Simulation summary

We ran r²SCAN with HSE06 band edges on a VRh/ZnS(110) stack (remark: this method failed its lab check) and found that its n-type Schottky barrier height is 1.29 eV and its p-type Schottky barrier height is 2.07 eV.
We ran DFT-r2SCAN on Co in place of Ti at the interface of C49-TiSi2(010) on Si0.5Ge0.5(001) (1.62×10¹⁴ per cm²) (remark: another sort of site lies lower; an idealized interface; this method failed its lab check) and found that its segregation energy referenced to the C49-TiSi2 interior (negative favours the interface) is -1.70 eV and its change in n-type Schottky barrier height (doped − undoped) is -0.03 eV.
When the RuSi(110)–Ti(0001) interface is calculated with r²SCAN+rVV10 (remark: this method failed its lab check), the ideal work of separation is 4.56 J/m², the Wad (capped at 2γ_metal) is 4.56 J/m² and the Young contact angle θY is 26 °.
We ran r²SCAN+rVV10 on the Mo-terminated MoB2(0001)–Bi(0001) interface and found that its ideal work of separation is 1.93 J/m², its Wad (capped at 2γ_metal) is 0.62 J/m², its Young contact angle θY is 0 ° and its interfacial spacing d is 2.34 Å.
We ran r²SCAN+rVV10 with HSE06 band edges on CaCN2(01-12) with a HfO2(010) (Pbca) overlayer and found that its VBO (HfO2 − CaCN2) is -1.32 eV and its CBO (HfO2 − CaCN2) is -0.16 eV.
We ran r²SCAN+rVV10 on SnO monolayer on an Os(0001) electrode and found that its unrelaxed W_sep is 2.028 J/m², its height of the monolayer above the substrate surface is 2.434 Å, its contact work function is 5.422 eV and its vacuum-level shift ΔE_vac upon sheet adsorption is -1.436 eV.
We ran r²SCAN+rVV10 on a CuRhO2(10-14)/CaSO4(100) junction and found that its ideal work of separation is 0.41 J/m², its minimum interfacial distance is 2.28 Å and its interface dipole potential is 0.30 eV.
We ran dielectric-dependent PBE0 on GaN covered by Ca0.6Si0.4O1.4 (remark: a learned potential made the glass) and found that its theoretical insulator bandgap Eg is 6.775 eV.
When the 2D heterostructure SnS2/ZrNCl is calculated with r²SCAN+rVV10 with HSE06 band edges (remark: this method failed a lab check: barrier for holes), the VBO (ZrNCl − SnS2) is -0.006 eV.
We ran r²SCAN+rVV10 with HSE06 band edges on rhombohedral Al2O3(0001) covered by ThTe(111) (remark: this method failed a lab check: a barrier's change between two metals on one substrate) and found that its n-type Schottky barrier height is 3.23 eV and its p-type Schottky barrier height is 4.97 eV.
When a Ta3Sb/6H-SiC(000-1) stack is calculated with r²SCAN with HSE06 band edges (remark: this method failed its lab check), the n-type Schottky barrier height is 1.42 eV and the p-type Schottky barrier height is 1.49 eV.
When MgBr2(0001) with a ZnPdF6(0001) overlayer is calculated with r²SCAN+rVV10 with HSE06 band edges, the VBO (ZnPdF6 − MgBr2) is -3.08 eV and the CBO (ZnPdF6 − MgBr2) is -4.64 eV.
When an AlN(11-20)/tetragonal MoO2(100) junction is calculated with r²SCAN+rVV10 (remark: this method missed its lab check), the film-normal component of the film material's bulk static dielectric tensor is 7.74 and the high-frequency relative permittivity ε∞ of the film's bulk crystal along the interface normal is 4.19.
When an YH2/Si(110) stack is calculated with r²SCAN with HSE06 band edges (remark: this method failed its lab check), the n-type Schottky barrier height is 0.44 eV and the p-type Schottky barrier height is 0.68 eV.
When ZrOs2 on AlGaN2(10-10) is calculated with r²SCAN with HSE06 band edges (remark: this method failed its lab check), the n-type Schottky barrier height is 1.85 eV and the p-type Schottky barrier height is 2.34 eV.
When a NbAs(103)/NiSb(10-10) junction is calculated with r²SCAN+rVV10, the ideal work of separation is 1.12 J/m², the minimum interfacial distance is 2.58 Å and the work function difference (NbAs minus NiSb) is 0.17 eV.
We ran r²SCAN+rVV10 on a Ta4AlC3(0001)/BP(111)B junction and found that its minimum interfacial distance is 2.40 Å and its interface dipole potential is 0.10 eV.
When a TiO2(100) (P42/mnm)/WC(10-10) junction is calculated with r²SCAN+rVV10 (remark: an idealized interface; this method failed its lab check), the clamped-ion inverse interface capacitance is -0.3 m²/F and the ΔEOT (frozen ions) is -0.1 Å.
We ran r²SCAN+rVV10 on a cubic ZrO2(111)/rhombohedral InSe(0001) junction and found that its ideal work of separation is 0.26 J/m², its minimum interfacial distance is 3.23 Å and its interface dipole potential is 0.01 eV.
When RbO(001) with a CdSnAs2(110) overlayer is calculated with r²SCAN+rVV10 with HSE06 band edges, the VBO (CdSnAs2 − RbO) is 0.24 eV and the CBO (CdSnAs2 − RbO) is -3.06 eV.
When the Si/Si0.75Ge0.25(001) heterostructure with Se replacing an interfacial Ge or Si atom (1.66×10¹⁴ cm⁻²) is calculated with DFT-r2SCAN (remark: the alloy is an ordered stand-in), the energy of segregation to the interface from within Si0.75Ge0.25 is 0.00 eV, the dopant segregation energy (interface minus Si bulk) is -0.04 eV and the dopant energy in bulk Si relative to bulk Si0.75Ge0.25 is 0.04 eV.
We ran r²SCAN+rVV10 on the 2D heterostructure PdS2/HfS2 and found that its Eb is 14.38 meV Å⁻², its vdW gap width is 3.237 Å and its interface dipole energy is -0.076 eV.
We ran r²SCAN with HSE06 band edges on a film of Y3Mo on HfO2 (remark: a learned potential made the glass; doubtful) and found that its p-type Schottky barrier height is 4.602 eV.
When a WSi2(101)/ZnGeP2(110) junction is calculated with r²SCAN+rVV10 (remark: this method failed a lab check: work of separation), the ideal work of separation is 1.87 J/m².